Computed values

InAl2As3 in P3m1 was studied in PBEsol, where its arithmetic mean of the Voigt and Reuss shear moduli equals 34.38 GPa, its isotropic Young's modulus in the Voigt–Reuss–Hill (VRH) scheme equals 87.98 GPa, its elastic constant C11 equals 118.6 GPa, its elastic constant C12 equals 43.43 GPa and its elastic constant C13 equals 36.54 GPa.

ZnHgSeTe in #160 was studied in PBE (remark: doubtful), where its arithmetic mean of the Voigt and Reuss shear moduli equals 14.58 GPa, its isotropic Young's modulus in the Voigt–Reuss–Hill (VRH) scheme equals 39.09 GPa, its elastic constant C11 equals 58.96 GPa, its elastic constant C12 equals 31.07 GPa, its elastic constant C13 equals 27.84 GPa and its elastic constant C33 equals 78.36 GPa.